DFT results

PBEsol gives a supported In_4 cluster on bare c-TaN(100) with a distorted substrate (best structure from the search, no reaction with the substrate) (remark: the same calculation in r2SCAN+rVV10 missed its lab check; a soft, vacancy-free slab, unlike the real crystal) a binding energy per atom against isolated adatoms (positive if bound) of 0.29 eV, an energy to detach one atom as an isolated adatom of 0.40 eV, a binding energy per atom against free atoms (positive if bound) of 2.72 eV and an energy to split into adsorbed clusters of 2 and 2 atoms of 0.27 eV.
PBEsol predicts that Mg_2 on bare Ge(100)-p(2×2) with tilted (buckled) dimers (best structure from the search, no reaction with the substrate) (remark: the same calculation in r2SCAN+rVV10 missed its lab check; may include a change of the surface itself; the flat form may be barely stable, or a saddle; the flat form isn't level) has a binding energy per atom against isolated adatoms (positive if bound) of 0.01 eV, an energy to detach one atom as an isolated adatom of 0.03 eV, an energy per atom relative to the bulk metal of -0.08 eV and a binding energy per atom against free atoms (positive if bound) of 1.80 eV.
rev-vdW-DF2 gives Co_n (n = 4) on an α-cristobalite SiO2(101) slab carrying 4.9 surface NH2 groups/nm² (best structure from the search, no reaction with the substrate) (remark: the same calculation in r2SCAN+rVV10 missed its lab check; may include a change of the surface itself; rests on an intact structure that is metastable against reacting with the surface; the surface is metastable, as it has a lower form) a binding energy per atom against isolated adatoms (positive if bound) of 0.89 eV, an energy to detach one atom as an isolated adatom of 1.76 eV, an energy per atom relative to the bulk metal of 2.44 eV, a binding energy per atom against free atoms (positive if bound) of 2.73 eV and an energy to split into adsorbed clusters of 2 and 2 atoms of 2.39 eV.
PBEsol gives Sn_3 on ML 1T-SnS2 (best structure from the search, no reaction with the substrate) (remark: the same calculation in r2SCAN+rVV10 missed its lab check) a binding energy per atom against isolated adatoms (positive if bound) of 0.01 eV and an energy to detach one atom as an isolated adatom of 0.20 eV.
PBEsol gives a 6-atom Ti cluster on bare GaN(10-10) (lowest form found, unreacted with the surface) (remark: the same calculation in r2SCAN+rVV10 missed its lab check; the intact adatom is only metastable; a larger cell may hold a lower, longer shape; rests on an intact structure that is metastable against reacting with the surface) a binding energy per atom against isolated adatoms (positive if bound) of 0.16 eV and an energy to detach one atom as an isolated adatom of 0.55 eV.
r²SCAN+rVV10 gives a 5-atom Bi cluster on bare Si(100), with buckled dimers (p(2×2)) (lowest form found, unreacted with the surface) (remark: this method missed its lab check) a binding energy per atom against isolated adatoms (positive if bound) of 0.46 eV, an energy to detach one atom as an isolated adatom of 0.20 eV, a binding energy per atom against free atoms (positive if bound) of 3.18 eV and an energy to split into adsorbed clusters of 3 and 2 atoms of -0.70 eV.
r²SCAN+rVV10 predicts that Nb_2 cluster supported on a WSe2 monolayer (best structure from the search, no reaction with the substrate) (remark: this method missed its lab check; the intact adatom is only metastable) has a binding energy per atom against isolated adatoms (positive if bound) of 0.99 eV and an energy to detach one atom as an isolated adatom of 1.98 eV.
RPBE predicts that a 3-atom Mg cluster on bare TiN(100) (lowest form found, unreacted with the surface) (remark: the same calculation in r2SCAN+rVV10 missed its lab check) has a binding energy per atom against isolated adatoms (positive if bound) of 0.39 eV, an energy to detach one atom as an isolated adatom of 0.68 eV, an energy per atom relative to the bulk metal of 0.71 eV and a binding energy per atom against free atoms (positive if bound) of 0.63 eV.
PBEsol gives Pd6/Ir(111) (best structure from the search, no reaction with the substrate) (remark: the same calculation in r2SCAN+rVV10 missed its lab check; a larger cell may hold a lower, longer shape) a binding energy per atom against isolated adatoms (positive if bound) of 0.35 eV, an energy to detach one atom as an isolated adatom of 0.55 eV, an energy per atom relative to the bulk metal of 0.13 eV, a binding energy per atom against free atoms (positive if bound) of 4.32 eV, an energy to split into adsorbed clusters of 4 and 2 atoms of 0.86 eV and an energy to split into adsorbed clusters of 3 and 3 atoms of 0.84 eV.
r²SCAN+rVV10 gives Zn5 cluster adsorbed on clean TiC(100) (best structure from the search, no reaction with the substrate) (remark: this method missed its lab check) a binding energy per atom against isolated adatoms (positive if bound) of 0.89 eV, an energy to detach one atom as an isolated adatom of 1.09 eV, an energy per atom relative to the bulk metal of 0.38 eV, a binding energy per atom against free atoms (positive if bound) of 1.31 eV and an energy to split into adsorbed clusters of 3 and 2 atoms of 1.14 eV.
HSE06+D3(BJ)//r²SCAN+rVV10 predicts that an adsorbed rhodium cluster of 6 atoms on clean monoclinic ZrO2(-111) (best structure from the search, no reaction with the substrate) (remark: the same calculation in r2SCAN+rVV10 missed its lab check; rests on an intact structure that is metastable against reacting with the surface) has a binding energy per atom against isolated adatoms (positive if bound) of 0.99 eV.
PBEsol gives a 3-atom Fe cluster on a free monolayer of MoS2, with one top S in 16 missing (lowest form found, unreacted with the surface) (remark: the same calculation in r2SCAN+rVV10 missed its lab check; each separated part has a vacancy of its own; rests on an intact structure that is metastable against reacting with the surface; a cluster changed between flat and heaped in this method) a binding energy per atom against isolated adatoms (positive if bound) of 0.01 eV and an energy to detach one atom as an isolated adatom of 0.41 eV.